Calculated properties

Compound  Symmetry  Case  Functional  Result
InScAl₂N₄  P3m1  -  DFT-PBEsol  second-order elastic constant C13 116.0 GPa; second-order elastic constant C33 262.1 GPa; second-order elastic constant C44 48.11 GPa; Hill-averaged Poisson ratio 0.330; longitudinal sound velocity vl (polycrystalline) 7.493 km s⁻¹; polycrystalline transverse sound velocity 3.772 km s⁻¹
Rb₂ZnCl₂Br₂  I4/mmm  -  optPBE-vdW  second-order elastic constant C13 13.79 GPa; second-order elastic constant C33 38.83 GPa; second-order elastic constant C44 3.17 GPa; Hill-averaged Poisson ratio 0.343; longitudinal sound velocity vl (polycrystalline) 2.921 km s⁻¹; polycrystalline transverse sound velocity 1.429 km s⁻¹
Li2SiTeO6  R3  -  DFT-PBEsol  second-order elastic constant C13 13.48 GPa; second-order elastic constant C33 106.5 GPa; second-order elastic constant C44 12.31 GPa; Hill-averaged Poisson ratio 0.302
LiGeBiSe₃  P3m1  -  DFT-r2SCAN  second-order elastic constant C13 20.51 GPa; second-order elastic constant C33 52.38 GPa; second-order elastic constant C44 7.55 GPa; Hill-averaged Poisson ratio 0.321; longitudinal sound velocity vl (polycrystalline) 3.143 km s⁻¹; polycrystalline transverse sound velocity 1.615 km s⁻¹
VNi₆Ge₆  P6/mmm  constrained to the HfNi₆Ge₆ lattice  DFT-r2SCAN  second-order elastic constant C13 93.54 GPa; second-order elastic constant C33 326.8 GPa; second-order elastic constant C44 68.12 GPa; highest spin magnetic moment among all atomic sites 2.177 μB; Hill-averaged Poisson ratio 0.290; longitudinal sound velocity vl (polycrystalline) 5.386 km s⁻¹
RbKNaSb  P-3m1  -  DFT-r2SCAN  second-order elastic constant C13 6.74 GPa; second-order elastic constant C33 24.94 GPa; second-order elastic constant C44 7.86 GPa; Hill-averaged Poisson ratio 0.231; longitudinal sound velocity vl (polycrystalline) 3.104 km s⁻¹; polycrystalline transverse sound velocity 1.836 km s⁻¹
Mg₃Cd₂ZnSe₆  P3m1  -  DFT-PBEsol  second-order elastic constant C13 36.38 GPa; second-order elastic constant C33 82.91 GPa; second-order elastic constant C44 13.93 GPa; Hill-averaged Poisson ratio 0.359; longitudinal sound velocity vl (polycrystalline) 4.045 km s⁻¹; polycrystalline transverse sound velocity 1.898 km s⁻¹
FePdAl₂  P4/mmm  -  DFT-PBEsol  second-order elastic constant C13 127.4 GPa; second-order elastic constant C33 289.6 GPa; second-order elastic constant C44 113.6 GPa; Hill-averaged Poisson ratio 0.265; longitudinal sound velocity vl (polycrystalline) 6.708 km s⁻¹; polycrystalline transverse sound velocity 3.792 km s⁻¹